Simulation summary

Crystal & Space group & System & Theory & Remark & Result \\
\hline
Bi14Mo5O36 & C2, No. 5 & H interstitial, at the allowed chemical potentials that minimize its formation energy & r2SCAN with HSE06 band edges & further charges may be stable & defect formation energy at the valence band maximum (q = +1) -1.53 eV; defect formation energy at the valence band maximum (q = 0) 1.30 eV; defect formation energy at the valence band maximum (q = -1) 4.13 eV \\
Al2Ba2CaP4 & C2/m, No. 12 & vacant P site, Wyckoff 4i, at 0.47 0 0.25 in direct coordinates & DD-RSH-CAM & further charges may be stable & (+2/+1) double donor level above the valence band 0.05 eV; (+2/+1) double donor level below the conduction band 1.07 eV; (+1/0) donor level above the valence band 1.11 eV; donor ionization energy (+1/0) 0.02 eV \\
GaNi2SbTi2 & I-42d, No. 122 & (101)-oriented surface, top layer half a plane of Ni, then TiSb, Ni and TiGa, from the bulk band edges & r2SCAN & - & VBM depth below vacuum 4.50 eV \\
Al2GeN4Zn & I-42m, No. 121 & Al-on-Zn antisite defect & r2SCAN with HSE06 band edges & - & (+1/0) donor level above the valence band 4.18 eV; donor ionization energy (+1/0) 0.05 eV \\